{"compound": "substitutional Nb on the Ru site in amorphous Ru₃₇Ta₃₇N₂₆", "system": "arithmetic mean over sites", "method": "PBEsol on r2SCAN geometries", "remark": "not checked against measurements; a learned potential made the glass; only 2 sites gave a value", "E_sub with μ_Nb and μ_Ru set to the bulk elements [eV]": -0.02}